{"formula": "atomic B on the Ta(110) surface", "case": "1.6 B atoms/nm², most stable site", "xc": "RPBE on rescaled rev-vdW-DF2 geometries", "remark": "the same calculation in rev-vdW-DF2 missed its lab check on pure metals", "binding energy of B to the surface with respect to gaseous BH₃ minus 3/2 H₂ (negative when exothermic) [eV]": -0.98}
{"formula": "clean (110) surface of NiAl", "case": "surface Al atom (bonded to 6 Ni and 3 Al, and to N of the adsorbate; 0.2 Å above the adsorbate-free surface's top heavy atom) beside intact adsorbed SiH3(NMe2), at a coverage of 1.08/nm²", "xc": "RPBE ΔSCF on r2SCAN+rVV10 geometries", "remark": "its lab check passed, but had no case like this; its calibration, in a metal, may not carry over", "binding energy Eb of the aluminum 2p3/2 level with respect to the Fermi energy after calibration to one experimental line [eV]": 72.89}
{"formula": "first transition state in the aqueous cleavage of the Si-N bond of Si(OSiH3)2(OH)-NHSiH3 (a cluster model of silicon oxynitride) by acid hydrolysis with H3O⁺", "case": "3 further explicit waters, etchant at 1 mol/L, associative path; at this point: Si-O forms", "xc": "ωB97M-V/SMD//B3LYP-D4", "Wiberg bond order (WBO) of the silicon–nitrogen bond to the leaving group": 0.51, "partial charge on the central Si from IAO population analysis [e]": 1.89, "IAO atomic charge on the departing N atom [e]": -0.94, "Si-O WBO (bond being formed)": 0.18}
{"formula": "OH-terminated amorphous Al₂O₃ (7.2 OH nm⁻²)", "case": "C atom (bonded to H and 2 O) of intact adsorbed HCOOH, at a coverage of 0.90/nm²", "xc": "r2SCAN ΔSCF on r2SCAN+rVV10 geometries", "remark": "one small patch, and a learned potential made the glass; the surface is metastable, as it has a lower form; at best metastable, as a reacted form is lower; less sure, as electrons probably drifted into a level that the hole pulls down", "C 1s XPS peak position on a binding-energy scale zeroed at the adsorbate-free surface's vacuum level and calibrated with one measured line [eV]": 295.11}
{"formula": "silicon", "case": "Li–vacancy defect pair (Liᵢ–V_Si), charge +1, spin 1, about Cs symmetry, nucleus: Si with 4 Si at 2.35 to 2.36 Å, 3.65 Å from the atom with the most spin, mean of 2 alike", "xc": "DFT-HSE06", "remark": "the isotropic part lacks core polarization", "isotropic part of the ²⁹Si hyperfine tensor [MHz]": -8.35, "A_dip(²⁹Si) (A∥ = A_iso + 2A_dip) [MHz]": -2.31}
{"formula": "amorphous InGaZnO4 (cooled at 270 K/ps)", "case": "O atom (neighbours Ga at 1.77 Å (which has 4 O), Ga at 1.79 Å (4 O); 2.89 Å from the defect) at an O vacancy holding one H (charge -1; as H on metal; the missing O was bonded to 2 In and 2 Ga; nearest metals Ga at 1.8 Å, Ga at 2.3 Å, In at 2.5 Å, Zn at 3.4 Å and In at 3.5 Å)", "xc": "HSE06 ΔSCF on r2SCAN geometries", "remark": "not checked against measurements; a learned potential made the glass; the structure isn't a minimum in HSE06; it may ionize in a larger cell; metals trap two of the electrons, and in HSE06 such forms are almost never as stable as charge +1; includes a lasting rearrangement of the glass; without the cell's charged background, about 0.2 eV higher per unit of positive charge", "EB(O 1s) − ⟨EB(O 1s, defect-free film)⟩ [eV]": -0.48}
{"formula": "H-covered Si(110)", "case": "reaction H* + H* → H2(g) (recombinative desorption) at two bonded surface atoms (Ge-H and Ge-H), 1.25 nm² surface cell", "xc": "r2SCAN+rVV10", "remark": "other bonds change too; the surface rearranged as it relaxed", "d(H–H) at the TS (bond formed) [Å]": 1.14, "transition-state interatomic distance of the Ge–H bond broken in the reaction, smaller of two values [Å]": 1.69, "TS bond length of the longer of the two Ge–H bonds that are cleaved [Å]": 2.03, "lower-bound estimate of the transition structure's imaginary frequency [cm⁻¹]": 1225}
{"formula": "gas-phase fragmentation of SiOClBr⁺ to O⁺ and neutral SiClBr", "xc": "ωB97M-V//ωB97X-D3(BJ)", "remark": "not checked against measurements", "dissociation energy at 0 K [eV]": 8.68}